Computed values

Task: estimate the GGA-PBEsol result for the band of the Si-O stretch of O bonded to Hf and Si (mixed with the Hf-O stretch of O bonded to Hf and Si; one mode per cell) at the reacting site before the step O-HfBr3* + NH3 → O-HfBr2(NH2)* + HBr (earlier: HfBr4 binds at O-H and loses Br as HBr) on hydroxylated (101) face of α-cristobalite SiO2 with 4.9 OH nm⁻² present as single silanols (cell covering 1.6 square nanometres) (remark: not checked against measurements).
Answer: integrated IR absorption intensity per cell, polarised along the surface normal 370 km/mol

Task: estimate the r2SCAN+rVV10 result for the band of the bend of OH bonded to Ga and In (the 3rd highest in wavenumber of 3 such; one mode per cell) at the reacting site after the step O-H* + MoO2Cl2 → O-MoO2Cl* + HCl on amorphous InGaZnO4 with 6.9 OH/nm² (cell covering 1.2 square nanometres) (remark: not checked against measurements; one small patch, and a learned potential made the glass; the product may have lower forms).
Answer: integrated IR absorption intensity per cell, polarised along the surface normal 4.1 km/mol

Q: What does r2SCAN+rVV10 give for the band of the C-H stretch of CH3 bonded to Ru and Si (the lower in wavenumber of 2 such; 2 modes per cell) at the reacting site after the step SiHMe3 → SiMe3* + H* on bare Ru(0001) (1.0 nm² cell) (remark: not checked against measurements; the product may have lower forms)?
A: The integrated IR absorption intensity per cell, polarised along the surface normal is 1.5 km/mol.

Task: estimate the GGA-PBEsol result for the band of the symmetric Mo-Cl stretch of Cl bonded to Mo (one mode per cell) at the reacting site before the step N-MoCl4* + NH3 → N-MoCl3(NH2)* + HCl (earlier: MoCl5 binds at N-H and loses Cl as HCl; one surface proton had also moved) on β-Si3N4(0001) with surface densities of 6.0 nm⁻² for NH2 and 6.0 nm⁻² for NH (cell covering 1.5 square nanometres) (remark: not checked against measurements; less sure, as it couples to atoms that were held).
Answer: integrated IR absorption intensity per cell, polarised along the surface normal 13 km/mol

Q: What does r2SCAN+rVV10 give for the band of the antisymmetric Mo-C stretch of C bonded to Co, three Mo and O (mixed with the Co-C stretch of C bonded to Co, three Mo and O; the lower in wavenumber of 2 such; one mode per cell) at the reacting site after the step CoCp(CO)2 → Co(C5H5)(CO)* + CO* on clean Mo(110) (cell covering 1.1 square nanometres) (remark: not checked against measurements; the product may have lower forms)?
A: The integrated IR absorption intensity per cell, polarised along the surface normal is 0.1 km/mol.

Task: estimate the r2SCAN+rVV10 result for the band of the in-plane vibration of H bonded to three Rh (the lower in wavenumber of 2 such; 2 modes per cell) at the reacting site after the step H2 → H* + H* (H2 dissociates at a bond to H) on clean Rh(111) (cell covering 1.0 square nanometres) (remark: not checked against measurements; the product may have lower forms).
Answer: integrated IR absorption intensity per cell, polarised along the surface normal 0.0 km/mol

Task: estimate the r2SCAN+rVV10 result for the band of the rock of SiH3 bonded to Ge (2 modes per cell) at the reacting site after the step SiH3CH3(g) → SiH3* + CH3* (at the two atoms of one dimer (bare Si and bare Ge)) on Si(001)-(2×1):H surface (termination intact outside the sites involved) (cell covering 2.4 square nanometres) (remark: not checked against measurements; the product may have lower forms).
Answer: integrated IR absorption intensity per cell, polarised along the surface normal 0.6 km/mol

Task: estimate the GGA-PBEsol result for the band of the Hf-N stretch of N bonded to two C and Hf (mixed with the torsion of CH3 bonded to N; one mode per cell) at the reacting site after the step SiMe2(NMe2)2 → SiMe2(NMe2)* + NMe2* on clean monoclinic HfO2(-111) surface (cell covering 1.3 square nanometres) (remark: not checked against measurements; the product may have lower forms; less sure, as it couples to atoms that were held; rough, from few k-points).
Answer: sum of the two in-plane components of the infrared intensity per cell 30 km/mol